DFT results

Task: estimate the DFT-HSE06 result for a Pt interstitial (Pt_i) in B-Nb2O5 (remark: this charge state isn't settled).
Answer: shortest Pt–O bond length, q = +6 1.89 Å, shortest Pt–O bond length, q = +5 1.89 Å, shortest Pt–O bond length, q = +4 1.95 Å and shortest Pt–O bond length, q = +2 1.99 Å